First-principles data

EuOsIrSi₂ [I4̄m2, tetragonal] / DFT-r2SCAN / average net Bader charge per Eu atom 1.44 e / average net Bader charge per Os atom -1.39 e / average net Bader charge per Ir atom -1.59 e / average net Bader charge per Si atom 0.77 e
CaPb₂As₂O₆ [C2/m, monoclinic] / DFT-r2SCAN / average net Bader charge per Ca atom 1.62 e / average net Bader charge per Pb atom 1.35 e / average net Bader charge per As atom 1.67 e / average net Bader charge per O atom -1.28 e
ScZrN₂ [P4/mmm, tetragonal] / DFT-r2SCAN / average net Bader charge per Sc atom 1.80 e / average net Bader charge per Zr atom 2.09 e / average net Bader charge per N atom -1.94 e
C₈H₁₆N₂O₄ [P2₁, monoclinic] / r2SCAN+rVV10 / average net Bader charge per C atom 0.57 e / average net Bader charge per H atom 0.19 e / average net Bader charge per O atom -1.26 e / average net Bader charge per N atom -1.25 e
UB4 [P4/mbm] / DFT-r2SCAN / average net Bader charge per U atom 1.69 e / average net Bader charge per B atom -0.42 e
C₄H₁₄N₂O₁₁S₂U [C2/c, monoclinic] / r2SCAN+rVV10 / average net Bader charge per N atom -1.12 e / average net Bader charge per H atom 0.30 e / average net Bader charge per U atom 3.14 e / average net Bader charge per C atom 0.28 e / average net Bader charge per O atom -1.31 e / average net Bader charge per S atom 4.08 e
MgCu6Zn6 [Immm] / DFT-r2SCAN / average net Bader charge per Mg atom 1.61 e / average net Bader charge per Cu atom -0.29 e / average net Bader charge per Zn atom 0.02 e
FrK₃Se₂ [Pmc2₁, orthorhombic] / r2SCAN+rVV10 / average net Bader charge per Fr atom 0.71 e / average net Bader charge per K atom 0.77 e / average net Bader charge per Se atom -1.52 e
ZrPt₉In₂ [P4/mmm, tetragonal] / DFT-r2SCAN / average net Bader charge per Zr atom 1.96 e / average net Bader charge per Pt atom -0.47 e / average net Bader charge per In atom 1.12 e
rock-salt BaSe [Fm-3m] / r2SCAN+rVV10 / average net Bader charge per Ba atom 1.44 e / average net Bader charge per Se atom -1.44 e
silicon monotelluride [Cm, monoclinic] / r2SCAN+rVV10 / average net Bader charge per Si atom 0.51 e / average net Bader charge per Te atom -0.51 e
Ca₃Ir₄Ga₄ [I4̄3m, cubic] / DFT-r2SCAN / average net Bader charge per Ca atom 1.43 e / average net Bader charge per Ir atom -1.23 e / average net Bader charge per Ga atom 0.16 e